Computed values

According to LAK, α-SnS (biaxial ε∥ = +1.6%, (001) plane) has a theoretical band gap of 1.5 eV. As measured, unstrained SnS (orthorhombic, Pnma) has a band gap of 1.08 eV.
According to r2SCAN, KAu2P in I-42d (+1.5% biaxial strain in the (001) plane, other dimensions held) has a hole mass (harmonic mean over directions) of 0.299 m_e, an energy relative to the unstrained cell of 2.087 meV/atom and a mean in-plane stress, positive in tension of 0.652 GPa.